Compound, Space group, System, Theory, Remark, Result
additional nickel atom in the amorphous ZrO2 matrix, -, "charge +2, mean over cells' lowest sites", r²SCAN, this method missed its lab check; a learned potential made the glass, distance from Ni to its nearest atom 1.98 Å
indium phosphide (InP), F-43m, "Ni dopant on the In sublattice at the P-core Lomer dislocation (pure edge), Burgers vector 1/2⟨110⟩, line along ⟨110⟩, glide plane (001), core structure: 5/7 ring, one defect per 16.7 Å of line", r²SCAN, the crystal between the cell's cores is strongly sheared, "distance from Ni to its nearest atom (in the bulk, charge -1) 2.32 Å; Löwdin charge of Ni (in the bulk, charge -1) 0.86 e; Hirshfeld moment of Ni (in the bulk, charge -1) 1.29 μB"
an extra Ni atom in amorphous AlN, -, "charge +2, mean over cells' lowest sites", r²SCAN, this method missed its lab check; a learned potential made the glass, distance from Ni to its nearest atom 1.86 Å